## AmOCl, ultrathin sheet
HSE06 results
net magnetization: 2.00 μB/atom

## MnCo₂B₄ (manganese cobalt boride) in Immm, No. 71, collinear uudd ordering
LDA results
net magnetization: 0.00 μB/atom

## HoIr3Cu2 in P6/mmm, on the lattice of HoCo3Cu2
PBEsol+SOC results
net magnetization: 0.61 μB/atom

## MnIr₃ intermetallic in I4/mmm, No. 139, ferromagnetic alignment
HSE06 results
net magnetization: 1.04 μB/atom

## Rb₂UBr₆ (rubidium uranium bromide) in Fm3̄m, No. 225, under biaxial strain of +4.5% in the (001) plane
PBEsol results
net magnetization: 0.22 μB/atom

## BaRhF₆ (barium rhodium fluoride) in R3̄m, No. 166
SOGGA results
net magnetization: 0.12 μB/atom

## Sc₂MnTeO₈ in Cmmm, No. 65, antiferromagnetic order between adjacent (010) planes
PBEsol results
net magnetization: 0.00 μB/atom

## Ti₄CoCu₈Al₃ intermetallic in P4/mmm, No. 123
MS-B86bl results
net magnetization: 0.32 μB/atom

## Ti₃Co₅ intermetallic in Cmmm, No. 65
r²SCAN results
net magnetization: 0.23 μB/atom

## SrFeBi2O6 in R3, +3% uniaxial strain along [0001]
B1WC results
net magnetization: 0.40 μB/atom

## CuF₃ (copper fluoride) in C2/m, No. 12, +1.5% shear, axes [010] and [001]
rev-vdW-DF2 results
net magnetization: 0.50 μB/atom

## KCuGaF₆ (potassium copper gallium fluoride) in C2, No. 5
PBEsol+U results
net magnetization: 0.11 μB/atom

## Ru₅Rh₃ intermetallic in Im3̄m, No. 229
PBEsol results
net magnetization: 0.28 μB/atom

## Li3Dy in Fm-3m, on the lattice of Mg3Dy
PBEsol results
net magnetization: 1.22 μB/atom

## Fe₁₂Ga₂SiGe in I4/mmm, No. 139, ferromagnetically ordered
optPBE-vdW results
net magnetization: 1.37 μB/atom

## Tl₃ErV₂O₈ (thallium erbium vanadium oxide) in P3̄m1, No. 164
r²SCAN results
net magnetization: 0.21 μB/atom

## Mn₂Sn intermetallic in P6̄2m, No. 189, lattice parameters set to Mn₂Ge values
PBEsol results
net magnetization: 1.79 μB/atom
observed: unstrained Mn2Sn (P63/mmc): saturation moment per atom = 0.9 μB

## FeGe₂F₆ in P1̄, No. 2
optPBE-vdW results
net magnetization: 0.44 μB/atom

## Ir₅CoAl₄ intermetallic in P4/mmm, No. 123, under biaxial strain of +0.5% in the (001) plane
PBEsol results
net magnetization: 0.28 μB/atom

## Sr2FeO4 in I4/mmm, spins up-up-down-down
WC results
net magnetization: 0.00 μB/atom

## Sc4IrCoAu2 in R-3m
r²SCAN results
net magnetization: 0.10 μB/atom

## GdPd₂Si₂ (gadolinium palladium silicide) in I4/mmm, No. 139, ε_[001] = -1.5%, uniaxial
PBEsol+SOC results
net magnetization: 1.40 μB/atom

## PuIr3B2 in P6/mmm, +2.4% biaxial strain in the (0001) plane, other dimensions held
PBEsol results
net magnetization: 0.87 μB/atom

## Cd₃Y₄Fe₂ intermetallic in P2/m, No. 10, ferromagnetically ordered
HISS results
net magnetization: 0.38 μB/atom